Calculated properties

Ba1 O6 Sr1 Zr2 [P4/mmm]
functional: PBEsol
remark: doubtful
harmonic mean of the directional hole effective masses: 1.225 m_0

Bi1 Nb1 O6 Pb2 [Pmm2]
functional: PBEsol
remark: doubtful
harmonic mean of the directional hole effective masses: 1.501 m_0

Hf1 O6 Sn1 Sr2 [I4/m]
functional: LDA
remark: doubtful
harmonic mean of the directional hole effective masses: 2.063 m_0

Al1 As3 Ga2 [P3m1], -2.25% (0001) biaxial strain
functional: LDA (VWN)
harmonic mean of the directional hole effective masses: 0.120 m_0

Mo4 S1 Se7 [Cm], +0.8% (100) biaxial strain
functional: GFN1-xTB (tight binding)
remark: doubtful: it relaxed to a cell whose proportions differ from the given one's by over 8%
harmonic mean of the directional hole effective masses: 1.228 m_0
strain energy: 1.264 meV per atom
avg. in-plane stress (+ = tension): 1.235 GPa

SnGe3O8 [C2/m]
functional: PBE
harmonic mean of the directional hole effective masses: 1.417 m_0

Ba1 Hf2 O6 Sr1 [P4/mmm]
functional: PBE
remark: doubtful
harmonic mean of the directional hole effective masses: 1.176 m_0

CsAu3O2 [P-3m1]
functional: PBEsol+U
remark: doubtful: it relaxed to a cell whose proportions differ from the given one's by over 8%
harmonic mean of the directional hole effective masses: 0.486 m_0
arithmetic mean of the Voigt and Reuss shear moduli: 7.06 GPa
E_VRH: 18.61 GPa
second-order elastic constant C11: 42.06 GPa
second-order elastic constant C12: 22.63 GPa

Bi1 Mn1 S3 [C2/m]
functional: LDA
remark: doubtful: the gap is so narrow that the bands may be inverted
harmonic mean of the directional hole effective masses: 0.651 m_0

alpha-NaAlO2 [R-3m], +0.5% uniaxial strain along [1-100]
functional: PBE+D3
remark: doubtful
harmonic mean of the directional hole effective masses: 1.052 m_0

As3 Ga4 P1 [Amm2], +1.5% (001) biaxial strain
functional: LDA
harmonic mean of the directional hole effective masses: 0.063 m_0

Mg3 O4 Zn1 [Imm2], +1% uniaxial strain parallel to [100]
functional: PBEsol
harmonic mean of the directional hole effective masses: 1.855 m_0
strain energy: 0.309 meV per atom
uniaxial stress (tension positive): 0.802 GPa

rutile ZnF₂ [P4₂/mnm], [001] axis strained by +3%, remaining dimensions unchanged
functional: r2SCAN
remark: doubtful
harmonic mean of the directional hole effective masses: 1.715 m_0

LaF3 [Pnma], +1% uniaxial strain along [100]
functional: PBE
remark: doubtful: the result may have an error that comes from the set-up or the analysis
harmonic mean of the directional hole effective masses: 9.059 m_0

Cr2O3 [R-3c], +1% biaxial strain in the (11-20) plane
functional: r2SCAN
remark: doubtful
harmonic mean of the directional hole effective masses: 3.058 m_0

KTaO3 [Pm-3m]
functional: r2SCAN
remark: doubtful
harmonic mean of the directional hole effective masses: 1.473 m_0

Ge1 Si3 [Pmn2₁]
functional: LDA
harmonic mean of the directional hole effective masses: 0.187 m_0

Ag1 I6 Lu1 Na2 [Fm-3m]
functional: PBEsol
harmonic mean of the directional hole effective masses: 0.448 m_0

Cd1 O2 Sn1 [P4mm]
functional: PBE+D3
harmonic mean of the directional hole effective masses: 0.692 m_0

Ga2 In1 O6 Sc1 [P3m1]
functional: PBE
remark: doubtful
harmonic mean of the directional hole effective masses: 0.758 m_0

cubic perovskite PbSnO₃ [Pm-3m]
functional: revTPSS
remark: doubtful
harmonic mean of the directional hole effective masses: 1.424 m_0

α-Ga₂O₃, -1.5% (0001) biaxial strain
functional: LDA
harmonic mean of the directional hole effective masses: 1.272 m_0

N4 Si3 [Fd-3m], lattice parameters set to Ge₃N₄ values
functional: GLLB-SC
remark: doubtful
harmonic mean of the directional hole effective masses: 0.933 m_0

antifluorite Na₂O, shear strain of +3% between the [001] and [110] directions
functional: LDA
remark: doubtful
harmonic mean of the directional hole effective masses: 1.410 m_0